Computed values

- non-crystalline Sn0.56In0.2Si0.15Ga0.09Ox: r2SCAN+rVV10 (remark: a learned potential made the glass) glass-limit thermal conductivity at room temperature from Cahill's formula 0.98 W/(m K), Cahill-Pohl minimum thermal conductivity at high temperature 1.1 W/(m K), longitudinal sound velocity vl 5.30 km s⁻¹, transverse sound velocity 2.77 km s⁻¹
- non-crystalline scandium-oxygen (40 at.% Sc and 60 at.% O), Li interstitial (Li_i), site average: HSE06 (remark: this method missed its lab check; a learned potential made the glass; only 2 of 6 sites gave a value) 0 → +1 charge transition level above the valence band top, atoms fixed in the relaxed structure of charge state 0 3.59 eV, vertical defect level below Ec, charge state 0 to +1 1.83 eV
- amorphous Si89Al11 oxynitride with 56% N: r2SCAN+rVV10 (remark: a learned potential made the glass) glass-limit thermal conductivity at room temperature from Cahill's formula 1.5 W/(m K), Cahill-Pohl minimum thermal conductivity at high temperature 2.0 W/(m K), longitudinal sound velocity vl 8.68 km s⁻¹, transverse sound velocity 5.02 km s⁻¹
- non-crystalline Ge–P–Se (36 at.% Ge, 11 at.% P and 53 at.% Se): r2SCAN with HSE06's shift (remark: a learned potential made the glass) refractive index (1550 nm) 2.925
- non-crystalline In–Ge–Se (6 at.% In, 23 at.% Ge and 71 at.% Se): r2SCAN+rVV10 (remark: a learned potential made the glass; its conductivities tend to be high) glass-limit thermal conductivity at room temperature from Cahill's formula 0.25 W/(m K), Cahill-Pohl minimum thermal conductivity at high temperature 0.26 W/(m K), longitudinal sound velocity vl 2.17 km s⁻¹, transverse sound velocity 1.17 km s⁻¹
- non-crystalline Ge–Si–Se (21 at.% Ge, 15 at.% Si and 64 at.% Se): a learned potential density ρ 3.670 g/cm^3, atomic number density ρ0 31.572 atoms/nm³, ⟨r⟩ 2.710
- a-W–Zr–Ti–Si (61 at.% W, 13 at.% Zr, 9 at.% Ti and 17 at.% Si): r2SCAN (remark: a learned potential made the glass; this method failed its lab check) thermal conductivity (electron + phonon) at 100 K 1.75 W/(m K), thermal conductivity (electron + phonon) at 150 K 2.48 W/(m K), thermal conductivity (electron + phonon) at 200 K 3.20 W/(m K), thermal conductivity (electron + phonon) at 250 K 3.91 W/(m K), thermal conductivity (electron + phonon) at 400 K 6.07 W/(m K), thermal conductivity (electron + phonon) at 500 K 7.53 W/(m K)
- amorphous Si66Zr19Mg15 oxynitride with 35% N: r2SCAN+rVV10 (remark: a learned potential made the glass; this method failed its lab check; its conductivities tend to be low) kAF (T = 300 K) 0.966 W/(m K), thermal diffusivity D at room temperature 0.456 mm²/s
- non-crystalline As–Te–Se (32 at.% As, 42 at.% Te and 26 at.% Se): r2SCAN+rVV10 (remark: a learned potential made the glass; its conductivities tend to be high) glass-limit thermal conductivity at room temperature from Cahill's formula 0.24 W/(m K), Cahill-Pohl minimum thermal conductivity at high temperature 0.24 W/(m K), longitudinal sound velocity vl 2.13 km s⁻¹, transverse sound velocity 1.12 km s⁻¹
- amorphous Si14Ge13Te61Se12: r2SCAN with HSE06's shift (remark: a learned potential made the glass; this method failed a lab check: Tauc gap, between like materials) theoretical optical band gap (Tauc) 0.755 eV
- amorphous Fe73Si14Zr13: r2SCAN (remark: a learned potential made the glass) harmonic cV at 100 K 0.235 J/g·K, harmonic cV at 150 K 0.319 J/g·K, harmonic cV at 200 K 0.363 J/g·K, harmonic cV at 250 K 0.388 J/g·K, harmonic cV at room temperature 0.403 J/g·K, harmonic cV at 400 K 0.419 J/g·K
- amorphous C55H45 at 2.090 g/cm³: r2SCAN+rVV10 (remark: a learned potential made the glass; the glass is under strong stress) harmonic cV at 100 K 0.171 J/g·K, harmonic cV at 150 K 0.346 J/g·K, harmonic cV at 200 K 0.536 J/g·K, harmonic cV at 250 K 0.737 J/g·K, harmonic cV at room temperature 0.942 J/g·K, harmonic cV at 400 K 1.34 J/g·K